DFT results

Compound	Case	Method	Remark	Perpendicular separation of neighbouring atomic planes across the gap between layers 1 and 2 from the bottom [Å]	Perpendicular separation of neighbouring atomic planes across the gap between layers 2 and 3 from the bottom [Å]	Perpendicular separation of neighbouring atomic planes across the gap between layers 3 and 4 from the bottom [Å]	Perpendicular separation of neighbouring atomic planes across the gap between layers 4 and 5 from the bottom [Å]	Perpendicular separation of neighbouring atomic planes across the gap between layers 5 and 6 from the bottom [Å]
6-layer stack of BN in Ab Bc Ca Bc Ca Ab stacking	stacking sequence read from the bottom up, capital letters denote anions	optB86b-vdW	not checked against measurements	3.258	3.249	3.245	3.247	3.258